{"formula": "the gas-phase dissociative electron attachment e⁻ + GeCl3(OiPr) → GeCl2(OiPr)⁻ + Cl", "xc": "r2SCAN-D4//ωB97X-D3(BJ)", "remark": "not checked against measurements", "thermochemical threshold Eth(0 K) [eV]": 0.39}
{"formula": "amorphous In-Ga-Zn-O (In:Ga:Zn = 1:3:6)", "case": "O atom (of a hydroxyl; neighbours Zn at 1.97 Å (which has 4 O), In at 2.14 Å (5 O); H at 0.970 Å; 0.97 Å from the defect) at interstitial H (charge +1; as a hydroxyl; nearest metals Zn at 2.5 Å, Zn at 2.5 Å, In at 2.7 Å, Ga at 2.9 Å and Zn at 3.0 Å), spectral broadening 1 eV, measured ZnO peak used as the energy calibration standard", "xc": "r2SCAN with half a core hole", "remark": "not checked against measurements; a learned potential made the glass; the structure isn't a minimum in HSE06", "O K-edge XANES peak height (absolute cross section, peak 1 of 2) [Mb]": 0.95, "O K-edge absorption cross section at the 2nd of 2 peaks [Mb]": 1.07}
{"formula": "O3* dissociation to O2* + O* on Cl/Rh(111) with 4.0 Cl atoms/nm²", "case": "surface cell area 1.01 nm²", "xc": "optB88-vdW//rev-vdW-DF2", "remark": "the same calculation in rev-vdW-DF2 missed its lab check on clean surfaces' barriers; an adsorbed state may be short-lived; it may split as it lands; a stray imaginary mode, so a lower structure may lie near; no saddle was found on the path", "activation energy along the proposed path, from the adsorbed reactant [eV]": 0.09}
{"formula": "gas-phase dissociation Mg(iPr-amd)2 → Mg(iPr-amd) + iPr-amd", "case": "iPr-amd: N,N'-diisopropylacetamidinato", "xc": "PBE0-D3(BJ)//ωB97X-D3(BJ)", "remark": "not checked against measurements", "bond dissociation energy (BDE) at 0 K [eV]": 4.42}
{"formula": "Si–N scission of a water-solvated silicon nitride cluster (Si(NH2)3-N(SiH3)2) by HF in combination with the H3O⁺ cation", "case": "3 additional explicit water molecules, 1 M preassociated etchant, associative pathway", "xc": "PBE0-D3(BJ)/SMD//B3LYP-D4", "remark": "this method missed its lab check; in ωB97M-V/SMD it lies below a neighboring minimum, so is no barrier from that side", "Gibbs free energy of TS2 (2 H transfers) relative to the separated reactants at 25 °C [kJ/mol]": -42.6, "Gibbs free energy of TS3 (H transfer) relative to the separated reactants at 25 °C [kJ/mol]": -91.2}
{"formula": "bond scission of adsorbed Nb(CH3)3 that gives Nb(CH3)2* and CH3* on the Si-terminated (10-12) surface of NbSi2", "xc": "RPBE//rev-vdW-DF2", "remark": "the surface itself rearranges; an earlier saddle may be higher; only an estimate, as no saddle converged", "forward barrier Ea,fwd, referenced to the adsorbed reactant [eV]": 0.16}
{"formula": "gas-phase dissociation Pd(acac)2⁻ → Pd(acac) + acac⁻", "case": "acac: acetylacetonato", "xc": "ωB97M-V//ωB97X-D3(BJ)", "remark": "not checked against measurements", "dissociation energy (T = 0 K) [eV]": 1.77}
{"formula": "hexagonal boron nitride", "case": "Si interstitial", "xc": "r2SCAN+rVV10 with HSE06 band edges", "remark": "a lower state may be missing; an unsure finite-size correction; the host's gap may be too narrow", "charge-state transition level (+2/+1) referenced to the VBM [eV]": 2.28, "charge-state transition level (+2/+1) under the CBM [eV]": 3.24}
{"formula": "low-density a-InGaZnO4 (ρ = 5.24 g/cm³)", "case": "Ga atom (neighbours O at 1.82, 1.86 and 1.94 Å; H at 1.62 Å; nearest metal Ga at 2.94 Å; 1.62 Å from the defect) at interstitial H (charge -1; as H on metal; nearest metals Ga at 1.6 Å, Zn at 1.8 Å, Ga at 3.0 Å, Zn at 3.2 Å and Ga at 3.3 Å)", "xc": "HSE06 on r2SCAN geometries", "remark": "such values missed their lab check; a learned potential made the glass; usually not the lowest form at this charge", "gallium-71 quadrupolar coupling C_Q [MHz]": 32.8, "quadrupolar asymmetry": 0.17}
{"formula": "Cl on O's site in amorphous In-Ga oxide (In:Ga = 3:1)", "case": "Fermi level at the conduction band minimum, against ½Cl2 and ½O2", "xc": "DD-PBE0", "remark": "a learned potential made the glass; not checked against measurements; some sites trap no further electrons", "standard deviation of the defect formation energy across sites (q = +1) [eV]": 0.37}
{"formula": "layered hexagonal phase of GaN with zirconium on 6.25% of the cation sites and a compensating cation-vacancy concentration of 2.08% of those sites, constrained to stay flat", "case": "relaxed lattice parameters and positions (zero stress), one Ga44Zr3N48 SQS, no configurational averaging", "xc": "PBEsol", "remark": "not checked against measurements", "energy relative to the wurtzite-type (B4) structure [meV per formula unit]": 360.2}
{"formula": "Pca2₁ Hf0.5Zr0.5O2 with 6.25% Ce on the cation sites", "case": "(001)-oriented film at +1% epitaxial strain, biaxial, one Hf15Zr15Ce2O64 special quasirandom structure, uniform switching in which polar layers become spacers and vice versa", "xc": "r2SCAN", "remark": "not checked against measurements; the band's highest image may be no saddle", "barrier height for polarization switching [meV per formula unit]": 53.0}
{"formula": "reaction MoBr4(g) + 8 SiH2Cl2(g) → MoSi2(s) + 4 SiCl4(g) + 2 SiBr2(g) + 8 H2(g)", "xc": "ωB97M-V with measured sublimation enthalpies and rev-vdW-DF2's formation energy of the solid", "remark": "this method missed its lab check", "ΔHr at 298 K [eV]": -2.24}
{"formula": "wurtzite GaN alloyed with La at 4.17% of the cation sites", "case": "cell and ions relaxed to zero stress, one Ga46La2N48 SQS cell, single ferroelectric domain", "xc": "r2SCAN", "remark": "not checked against measurements", "elastic stiffness coefficient c11 (Voigt notation) [GPa]": 330, "elastic stiffness coefficient c12 (Voigt notation) [GPa]": 129, "elastic stiffness coefficient c13 (Voigt notation) [GPa]": 99, "elastic stiffness coefficient c33 (Voigt notation) [GPa]": 363, "elastic stiffness coefficient c44 (Voigt notation) [GPa]": 88}
{"formula": "tetragonal (P42/nmc) HfO2 with Si on 6.25% of the cation sites", "case": "clamped to the polar phase's (001) plane at +3% biaxial strain, in its own lowest orientation, one quasi-random Hf30Si2O64 cell", "xc": "HSE06 on r2SCAN+rVV10 geometries", "remark": "not checked against measurements; the tetragonal cell is distorted, and is tetragonal only on average", "theoretical band gap Eg (counting any defect levels) [eV]": 6.1}
{"formula": "second transition state in the aqueous cleavage of the Si-O bond of Si(OSiH3)2(NH2)-OSiH3 (a cluster model of silicon oxynitride) by HF", "case": "3 further explicit waters, etchant at 1 mol/L, associative path; at this point: Si-O forms", "xc": "B3LYP-D4/C-PCM", "r(Si–O_leaving) [Å]": 1.702, "imaginary frequency magnitude [cm^-1]": 44, "forming Si–O bond distance [Å]": 2.784, "forming bond–leaving group bond angle [°]": 77}
{"formula": "substitutional H on an O site in amorphous indium zinc oxide (In/Zn = 5/1)", "case": "mean over sites, EF = E_CBM, vs. ½O2 and ½H2", "xc": "r2SCAN", "remark": "a learned potential made the glass; not checked against measurements", "formation energy of the defect in the +1 charge state [eV]": 2.46}
{"formula": "elementary step SiFCH3* → CH3* + SiF* on CoSi(100) with mixed Co/Si termination", "xc": "harmonic transition-state theory on RPBE//rev-vdW-DF2", "log10 of the rate constant of the forward reaction in s⁻¹ at 200 °C": 0.1, "log10 of the rate constant of the forward reaction in s⁻¹ at 300 °C": 2.1, "log10 of the rate constant of the forward reaction in s⁻¹ at 400 °C": 3.5, "log10(k_rev/s⁻¹) at 300 °C, per site at unit coverages": 8.3}
{"formula": "amorphous Ga2O3", "case": "Ga atom (neighbours O at 1.83, 1.86 and 1.91 Å; nearest metal Ga at 3.06 Å; 1.82 Å from the defect) with the most spin in its sphere at an O vacancy (charge +1; the missing O was bonded to 3 Ga; nearest metals Ga at 1.8 Å, Ga at 2.1 Å, Ga at 3.0 Å, Ga at 3.2 Å and Ga at 3.3 Å)", "xc": "r2SCAN", "remark": "a learned potential made the glass; this form is never the stable one in HSE06", "s-orbital spin population in the atom's PAW sphere [electrons]": 0.173, "α minus β p-electron population in the atom's PAW sphere [electrons]": 0.140, "d-orbital spin population in the atom's PAW sphere [electrons]": -0.002}
{"formula": "gas-phase dissociation TeMe(vinyl) → Te(vinyl) + CH3", "xc": "PBE0-D3(BJ)//ωB97X-D3(BJ)", "remark": "not checked against measurements", "bond dissociation energy (BDE) at 0 K [eV]": 2.21}
{"formula": "clean, dimerized Si0.5Ge0.5(100) with p(2x2) dimer buckling", "case": "surface Si atom (bonded to Si and 3 Ge; 1.6 Å below the surface's top heavy atom)", "xc": "r2SCAN on r2SCAN+rVV10 geometries", "remark": "one random arrangement of the alloy", "Bader effective charge of silicon in the ground state [e]": 0.24, "QTAIM charge of Si in the presence of the core hole, including the hole's charge [e]": -0.83}
{"formula": "SiC", "sg": "F-43m", "case": "slip by 1/2[1-10] on (111), in the shuffle set, with 2×10²⁰ free holes per cm³", "xc": "LDA on r2SCAN geometries", "remark": "not checked against measurements", "unstable stacking-fault energy, relaxed only along the normal [mJ/m²]": 3821}
{"formula": "gas-phase ion-pair formation e⁻ + RhCp(NH3) → RhCp⁻ + NH3⁺ + e⁻", "xc": "B2GP-PLYP-D3(BJ)//ωB97X-D3(BJ)", "remark": "not checked against measurements", "thermochemical threshold Eth(0 K) [eV]": 10.53}
{"formula": "ScCuSi", "sg": "No. 189", "case": "r2SCAN lattice parameters and atomic positions", "xc": "r2SCAN + Boltzmann transport with a constant mean free path", "remark": "this method missed its lab check; the bands' parts of the mean Hall coefficient nearly cancel, so unequal scattering could change even its sign; so anisotropic that a polycrystal's value can lie far from the mean", "weak-field ordinary Hall coefficient at 295 K with the magnetic field along the a axis [×10⁻¹⁰ m³/C]": -10.1, "295 K low-field ordinary Hall coefficient (B along c, electrons negative, holes positive) [×10⁻¹⁰ m³/C]": 20.3, "ordinary ⟨RH⟩ (295 K, B → 0, orientation average) [×10⁻¹⁰ m³/C]": 0.063}
{"formula": "gas-phase reaction RuCpCl(CO)2 → RuCpCl(CO) + CO", "xc": "ωB97M-V//PBE0-D3(BJ)", "remark": "this method missed its lab check", "reaction enthalpy for bond cleavage at 298 K [kJ/mol]": 143.1, "ΔG (298 K, 1 bar) [kJ/mol]": 96, "ΔG (500 K, 1 bar) [kJ/mol]": 63, "ΔG (700 K, 1 bar) [kJ/mol]": 31}
{"formula": "tetragonal (P42/nmc) phase of ZrO2 doped with Sr on 3.12% of cation sites, with 1.56% of the O sites vacant for charge compensation", "case": "epitaxially strained to the (001) plane of the polar phase at -2% biaxial strain, in its own lowest-energy orientation, single Zr31SrO63 SQS", "xc": "LDA", "remark": "not checked against measurements", "minimum pseudocubic lattice parameter [Å]": 4.921, "median of the three pseudocubic lattice parameters [Å]": 5.118, "longest edge of the pseudocubic cell [Å]": 5.135}
{"formula": "bare InP(110)", "case": "surface In atom (bonded to 3 P, and to O of the adsorbate; 0.5 Å below the adsorbate-free surface's top heavy atom) beside intact adsorbed acetic acid, coverage 0.68 per nm²", "xc": "HSE06 ΔSCF on r2SCAN+rVV10 geometries", "remark": "its lab check passed, but had no case like this; its calibration, in a metal, may not carry over", "EB(In 3d5/2) (adsorbate-free surface E_vac = 0, calibrated to one experimental line) [eV]": 449.29}
{"formula": "amorphous In-Ga-Zn oxide (In:Ga:Zn = 2:1:1)", "case": "O atom (bonded to 1 In, 1 Ga and 1 Zn; 3.03 Å from the defect) at an O vacancy (charge +2; the missing O was bonded to 2 In and 1 Ga; nearest metals In at 2.2 Å, Ga at 2.9 Å, Zn at 3.2 Å, In at 3.4 Å and Ga at 3.8 Å)", "xc": "r2SCAN", "remark": "such values missed their lab check; a learned potential made the glass", "¹⁷O quadrupole coupling C_Q (eQV_zz/h) [MHz]": -4.05, "quadrupolar asymmetry": 0.46}
{"formula": "an isolated pair of neutral N and Kr atoms", "case": "lowest electronic state found, classical scattering by the repulsive part of the potential, by centre-of-mass energy", "xc": "scalar-relativistic CCSD(T)", "remark": "not checked against measurements; less sure, as one determinant describes the pair poorly", "momentum-transport cross section for collisions at 1000 eV [Å²]": 0.688, "momentum-transport cross section for collisions at 3000 eV [Å²]": 0.300}
{"formula": "amorphous SiO2 film on amorphous InGaZnO4", "case": "In atom (bonded to 6 O at 2.07 to 2.32 Å; 2.0 Å into the amorphous InGaZnO4 from the interface) in a stack", "xc": "HSE06 ΔSCF", "remark": "atoms' shifts narrowly missed their lab check; one small model of the interface", "EB − ⟨EB⟩ for In 3d (average taken inside the amorphous InGaZnO4) [eV]": -0.25}
{"formula": "gaseous Pt(allyl)2", "case": "name: bis(allyl)platinum", "xc": "ωB97X-D3(BJ)", "E_ZPE [eV]": 3.896}
{"formula": "CCHNCC on the (111) surface of nickel", "xc": "rev-vdW-DF2", "shortest C–Ni bond length between adsorbate and surface [Å]": 1.84, "longest C–C bond in the adsorbed species [Å]": 1.42, "longest intra-adsorbate C-N bond length [Å]": 1.34, "d_C–H of the adsorbed species [Å]": 1.09}